Computed values

rock-salt strontium monosulfide (space group #225), (110) surface plane, 4.2 Å film by HSE06@PBE → electron affinity χ 1.8 eV
Pb4Se4SnTe (space group #160), (11-20) surface plane, 4.3 Å film by PW91 → electron affinity χ 3.4 eV
hafnium zirconate (space group #11), (010) surface plane, 3.6 Å film by HSE06@PBE → electron affinity χ 1.7 eV
elemental silicon (space group #12), (001) surface plane, 14.1 Å film, hydrogen-capped by PBE → electron affinity χ 3.8 eV
Ge4H, nanosheet, with Br for the outermost H by PBEsol → electron affinity χ 5.2 eV
InTe (space group P63/mmc), sheet, 3 layers by TPSS → electron affinity χ 4.2 eV
bismuth(III) chloride, nanosheet by HSE06@PBE → electron affinity χ 4.1 eV
Ge2SSe (space group #11), nanosheet, 4 layers by HSE06@PBE → electron affinity χ 3.4 eV
CuPt-ordered AlInP2 (space group #160), (11-20) surface plane, 12.1 Å film by PBE → electron affinity χ 4.1 eV
Cd5S3SeTe (space group #160), (11-20) surface plane, 4.2 Å film by r²SCAN → electron affinity χ 3.6 eV
CdCl2-type nickelous iodide (space group #166), nanosheet, 1 layer by LDA (remark: not the ground state) → electron affinity χ 5.1 eV
OPb2S, nanosheet by HSE06 → electron affinity χ 2.7 eV
hafnium titanate, (100) slab, about 8 Å thick, with S for the outermost O by PBEsol → electron affinity χ 4.5 eV
Si2Sn (space group #156), (11-20) surface plane, 8.2 Å film, hydrogen-capped by HSE06@PBE → electron affinity χ 3.2 eV
α-plumbous oxide (space group #129), nanosheet, 3 layers by LDA → electron affinity χ 3.0 eV
CdZnSe2 (space group Pmc21), (010) surface, 7.2 Å film by PBEsol+U → electron affinity χ 4.1 eV